DFT results

Crystal	Space group	System	Functional	Result
ScMn5	Amm2	-	r²SCAN	ρ 5.35 g cm⁻³; atomisation energy per atom 3.39 eV atom⁻¹; Fermi-level density of states 0.114 per eV per atom
PdSi6	Pmm2, orthorhombic	-	r²SCAN	ρ 3.38 g cm⁻³; energy above the convex hull of competing phases 37 meV/atom; atomisation energy per atom 4.70 eV atom⁻¹; Fermi-level density of states 0.09 per eV per atom
In2Ge2S3	P-3m1, trigonal	-	r2SCAN+rVV10	ρ 4.67 g cm⁻³; energy above the convex hull of competing phases 56 meV/atom; atomisation energy per atom 3.73 eV atom⁻¹
NiBe2	P-3m1	-	r²SCAN	ρ 5.00 g cm⁻³; energy above the convex hull of competing phases 42 meV/atom; atomisation energy per atom 4.39 eV atom⁻¹; Fermi-level density of states 0.28 per eV per atom
TiCa4O5	R-3m, rhombohedral	-	r2SCAN+U	ρ 3.66 g cm⁻³; energy above the convex hull of competing phases 62 meV/atom
AlCo2Sc3	Fd-3m, cubic	-	r²SCAN	ρ 4.57 g cm⁻³; energy above the convex hull of competing phases 96 meV/atom; atomisation energy per atom 4.48 eV atom⁻¹; Fermi-level density of states 0.79 per eV per atom
Nb4GaCoTe4	Ibam, orthorhombic	-	r2SCAN+rVV10	ρ 7.12 g cm⁻³; energy above the convex hull of competing phases 69 meV/atom; atomisation energy per atom 4.96 eV atom⁻¹; Fermi-level density of states 0.22 per eV per atom
AuSbO2	P2_1/c, monoclinic	-	r2SCAN+rVV10	ρ 9.87 g cm⁻³; energy above the convex hull of competing phases 91 meV/atom; atomisation energy per atom 4.16 eV atom⁻¹; Fermi-level density of states 0.10 per eV per atom
Zn2ScAlSe5	R3m	-	optB86b-vdW	ρ 4.65 g cm⁻³; energy above the convex hull of competing phases 83 meV/atom
FeTeSe	Pmn21	-	r²SCAN	ρ 6.51 g cm⁻³; energy above the convex hull of competing phases 114 meV/atom; atomisation energy per atom 3.32 eV atom⁻¹; Fermi-level density of states 0.31 per eV per atom
Gd3O4	P2_1/c, monoclinic	-	r²SCAN	ρ 7.41 g cm⁻³; energy above the convex hull of competing phases 36 meV/atom; atomisation energy per atom 6.86 eV atom⁻¹
RhMnP	Pnma, orthorhombic	-	r²SCAN	ρ 7.80 g cm⁻³; atomisation energy per atom 4.77 eV atom⁻¹; Fermi-level density of states 0.378 per eV per atom
ZnSi3P2	C2	-	LAK	ρ 2.96 g cm⁻³; energy above the convex hull of competing phases 20 meV/atom
AlPt4Hf	I4/mmm, tetragonal	-	r²SCAN	ρ 17.68 g cm⁻³; energy above the convex hull of competing phases 13 meV/atom; atomisation energy per atom 6.58 eV atom⁻¹; Fermi-level density of states 0.10 per eV per atom
MgSmBa2N3	P-6m2, hexagonal	-	r²SCAN	ρ 5.88 g cm⁻³; energy above the convex hull of competing phases 245 meV/atom
Al7NiLa2	I4_1md, tetragonal	-	r²SCAN	ρ 4.33 g cm⁻³; energy above the convex hull of competing phases 13 meV/atom; atomisation energy per atom 4.30 eV atom⁻¹; Fermi-level density of states 0.21 per eV per atom
AgCO2F2	P2_1/c, monoclinic	-	r²SCAN	ρ 3.84 g cm⁻³; energy above the convex hull of competing phases 22 meV/atom; atomisation energy per atom 4.29 eV atom⁻¹
Sc2MnCo3	P63/mmc	-	r2SCAN+rVV10	ρ 6.26 g cm⁻³; energy above the convex hull of competing phases 29 meV/atom; atomisation energy per atom 4.73 eV atom⁻¹; Fermi-level density of states 0.65 per eV per atom
KLaTc2O6	R32	-	r²SCAN	ρ 6.33 g cm⁻³; atomisation energy per atom 5.73 eV atom⁻¹
TaTiAlN4	Cmc2_1, orthorhombic	-	r²SCAN	ρ 7.69 g cm⁻³; energy above the convex hull of competing phases 136 meV/atom; atomisation energy per atom 6.44 eV atom⁻¹; Fermi-level density of states 0.01 per eV per atom
Zn7Fe2O10	R3m	-	r2SCAN+U	ρ 5.54 g cm⁻³; energy above the convex hull of competing phases 32 meV/atom
Sr7CoRh2	Cmc21	-	r²SCAN	ρ 4.13 g cm⁻³; energy above the convex hull of competing phases 157 meV/atom; atomisation energy per atom 2.82 eV atom⁻¹; Fermi-level density of states 0.45 per eV per atom
V6Sr8O19	C2, monoclinic	-	r2SCAN+U	ρ 5.15 g cm⁻³; energy above the convex hull of competing phases 6 meV/atom
TaGaPtTe5	P2_1/m, monoclinic	without spin polarization	r2SCAN+rVV10	ρ 8.25 g cm⁻³; atomisation energy per atom 4.10 eV atom⁻¹; Fermi-level density of states 0.176 per eV per atom